Calculations on an O atom (bonded to 1 In and 2 Ga; 3.56 Å from the defect) at interstitial H (charge -1; as H on metal; nearest metals In at 1.8 Å, In at 2.8 Å, Zn at 3.1 Å, Ga at 3.1 Å and Zn at 3.3 Å) in amorphous InGaZnO4 generated with a cooling rate of 270 K/ps with HSE06 on r²SCAN geometries (remark: such values missed their lab check; a learned potential made the glass; usually not the lowest form at this charge) yield a ¹⁷O QCC (C_Q) of 5.16 MHz.